Crystal & Case & Functional & Remark & Common logarithm of the net per-site reaction rate in s⁻¹ at 150 °C, competition from other reactions ignored & Common logarithm of the net per-site reaction rate in s⁻¹ at 250 °C, competition from other reactions ignored & Common logarithm of the net per-site reaction rate in s⁻¹ at 350 °C, competition from other reactions ignored & Common logarithm of the net per-site reaction rate in s⁻¹ at 450 °C, competition from other reactions ignored \\
\hline
SiOCH, modeled as methylated amorphous SiO2 with 2.8 Si-CH3 and 1.4 OH per nm² & reaction O-H* + Hf(MeCp)2Me2 → O-Hf(MeCp)Me2* + MeCpH (Hf(MeCp)2Me2 = dimethylbis(methylcyclopentadienyl)hafnium), supercell area 1.45 nm², p_gas = 10 Pa & transition-state theory on HSE06-D3(BJ)//r2SCAN+rVV10 & r2SCAN+rVV10 missed its lab check on sticking probabilities; one patch of a glass that a learned potential made; the slab may have a lower form; with estimated vibrations & -8.1 & -7.1 & -6.3 & -5.8 \\